{"compound": "hexagonal PbSrP", "space_group": "#187", "method": "DFT (r2SCAN)", "DOS near EF (about ±0.2 eV) [states/eV per atom]": 0.269, "average vF [10⁵ m/s]": 7.432}
{"compound": "SrMg2CaH8", "space_group": "P-3m1", "method": "DFT (PBE)", "theoretical band gap [eV]": 2.5}